Simulation summary

Pb2AlTaO6 (#148), Ge substitutional on Al, substitution level 1/4
functional: DD-r²SCANH
calculated E_LUMO − E_HOMO: 0.000 eV

BaAu2AgGa (#119), neutral Ga vacancy, 25-atom supercell, referenced to the pure elements
functional: PBEsol
formation energy: 1.03 eV

Sr2HfPbO6 (P21/c), N substituting for O (site 2 of 3), 1 in 24
functional: PBEsol
total spin moment per cell: 1 Bohr magnetons
highest spin moment of any atom: 0.667 Bohr magnetons

Mn3PtS8 (#166), 2D slab, 2 ML
functional: PBEsol+DMFT
largest paramagnetic-state d-shell local moment at long times: 3.191 Bohr magnetons
largest instantaneous d-shell magnetic moment: 3.419 Bohr magnetons

Cd2Zn6SeSTe6 (#8)
functional: Stillinger-Weber (force field)
speed of sound (shear waves, polycrystal): 2.062 km s⁻¹
ΘD (elastic): 226.6 K

CsAuClF2 (#12)
functional: HSE06
remark: doubtful: it relaxed to a cell whose proportions differ from the given one's by over 8%
E_f: -1.61 eV atom⁻¹

rock salt MgSe, Lu substitutional on Mg, substitution level 1/27
functional: PET-MAD-S 1.6 (machine-learned potential)
energy of substitution: -1.72 eV

YFeGe2 (#166), (11-20) surface plane, d_slab = 8.0 Å
functional: r2SCAN
remark: not the ground state; doubtful
E_surf: 1.12 J/m^2

Pd3Au4Bi (#139), neutral Au vacancy, 32-atom supercell, referenced to the pure elements
functional: MACE-MPA-0 (machine-learned potential)
formation energy: 0.75 eV

Na2ZrGe2O7 (P-1), S substituting for O (site 4 of 7), 1 in 14
functional: HSE06
calculated largest gap near EF: 4.961 eV
calculated E_LUMO − E_HOMO: 4.961 eV

CsAsF4 (#5)
functional: HSE06
calculated smallest direct gap: 6.287 eV

KMgSbBr4Cl2 (C2)
functional: WC
calculated VBM–CBM gap: 3.05 eV

KCrS2 (#164), (10-10) surface plane, d_slab = 12.4 Å
functional: WC+U
highest spin moment of any atom: 2.972 Bohr magnetons

PdAu6Cu (#123), neutral interstitial Cu, 32-atom simulation cell
functional: r²SCAN+rVV10
DOS near EF (about ±0.4 eV): 0.280 states/eV per atom

Zn3Al (#139), neutral Zn on the Al site, 32-atom simulation cell, Zn-rich chemical potentials
functional: BEEF-vdW
remark: doubtful: it includes the strain energy of another functional's geometry
formation energy: 0.09 eV

KCuSe (#194), neutral Se vacancy, 24-atom supercell, referenced to the pure elements
functional: r2SCAN
formation energy: 4.72 eV

TiTa5W6 (C2/m)
functional: HSE06
DOS near EF (about ±0.4 eV): 0.740 states/eV per atom

Hf4TiS10 (P-3m1), Nb substituting for Ti, 1 in 4
functional: r²SCAN+D3(BJ)-ATM
remark: doubtful
energy of substitution: 1.04 eV

K2BaCd2Te4 (#12), (010) surface plane, d_slab = 9.2 Å
functional: GAM
E_vac − E_CBM: 3.05 eV

AgTl2AsSe4 (P1), Hg substituting for Ag, 1 in 4
functional: MACE-MPA-0 (machine-learned potential)
energy of substitution: 0.09 eV

Fe13InGa2 (#38)
functional: PBEsol
E_f: 0.01 eV atom⁻¹

CsSnF3 (#62)
functional: PBEsol
remark: doubtful: this method may have relaxed the cell to another structure than the given one
hole effective mass (harmonic mean over directions): 1.670 mₑ
GH: 7.64 GPa
isotropic Young's modulus in the Voigt–Reuss–Hill (VRH) scheme: 19.60 GPa

K2CaSn2S4 (#12), (010) surface plane, d_slab = 8.1 Å
functional: r²SCAN+rVV10
ionization energy: 4.63 eV

La2Ag3Cu (#25)
functional: OFR2
calculated VBM–CBM gap: 0.00 eV

PtAg3Zn4, (110)-oriented film, ≈8 Å thick, Ag → Cu substitution at the outermost Ag sites
functional: GAM
remark: doubtful
work function φ: 4.26 eV

cubic Hf3N4
functional: HSE06
calculated largest gap near EF: 1.944 eV
calculated E_LUMO − E_HOMO: 1.944 eV
expt.: band gap = 1.8 eV (cubic (c-Hf3N4))

GaS (R-3m), Ru substituting for Ga, 1 in 14
functional: r²SCANh
total spin moment per cell: 1 Bohr magnetons
highest spin moment of any atom: 0.701 Bohr magnetons

Mo3Ni2N (P4132), neutral Ni vacancy, 24-atom cell
functional: HISS
remark: doubtful: the average over energy may be far from the value at the Fermi level itself, and can even change the other way
DOS near EF (about ±0.4 eV): 0.421 states/eV per atom

YTi3O6 (#146)
functional: HSE06
volume: 11.2 Å^3/atom

Y3C2 (#166), (11-20) surface plane, d_slab = 9.0 Å
functional: r2SCAN
E_surf: 1.57 J/m^2

Sc2PSb (#12)
functional: r2SCAN
DOS near EF (about ±0.4 eV): 0.214 states/eV per atom
highest phonon frequency at q = 0 for the cell used in the calculation: 296.0 cm⁻¹

Zr3ZnN (Cmcm), (110) surface, 12.7 Å film
functional: BEEF-vdW
DOS near EF (about ±0.2 eV): 0.928 states/eV per atom